Simulation summary

Task: estimate the HSE06 result for a vacant Ga site near the interface of Al2O3 on a GaAs(001) substrate with Ga termination (6.1 Å into the GaAs from interface 1, the upper cation-terminated (001) face of GaAs against Al2O3, at a site bonded to 4 As) (remark: one site in one model; not converged with the cell's size; this method missed its lab check).
Answer: position of the vertical -2 → -3 level above the top of the valence band of GaAs 0.89 eV, structural relaxation energy after vertical charging, q = -2 to q = -3 0.20 eV, position of the vertical -3 → -2 level above the top of the valence band of GaAs 0.54 eV, structural relaxation energy after vertical charging, q = -3 to q = -2 0.14 eV and ΔQ (-2/-3) 2.5 amu^½ Å

Q: What does HSE06 give for an O vacancy near the interface of HfO2 on Ga-terminated GaAs(001) (3.5 Å into the amorphous HfO2 from interface 2, the lower cation-terminated (001) face of GaAs against HfO2, at a site bonded to 2 Hf) (remark: one site in one model; one charge is only metastable; this method missed its lab check; includes rebonding)?
A: The position of the vertical 0 → +1 level above the top of the valence band of GaAs is 0.77 eV, the structural relaxation energy after vertical charging, q = 0 to q = +1 is 1.25 eV and the ΔQ (+1/0) is 7.2 amu^½ Å.